Computed values

Crystal, Case, Method, Remark, Ionisation energy [eV]
BiSbSe2Te, sheet, DFT (LDA), -, 5.74
Bi2Br3I3, "sheet, +1.2% uniaxial strain in its plane, at right angles to a shortest lattice vector", PW91, doubtful, 6.82